DFT results

* y-Y2Si2O7: r2SCAN meta-GGA mean Y on-site force constant 224 N/m, mean Si on-site force constant 751 N/m, mean O on-site force constant 303 N/m
* BaSrTi2N4 (P4mm, no. 99): r2SCAN+SOC (remark: The undoped crystal's own electrons and holes change the coefficient by 10 μV/K or more up to 10¹⁸ per cm³ at 900 K, and the second set's often at heavier doping and lower temperature too. Those values hang on the gap, and on giving electrons and holes the same relaxation time. r2SCAN usually makes a gap too narrow. HSE06 gives these bands a gap of 1.83 eV) undoped thermopower S at 600 K with relaxation time inversely proportional to the DOS -925 μV K⁻¹, undoped thermopower S at 900 K with relaxation time inversely proportional to the DOS -623 μV K⁻¹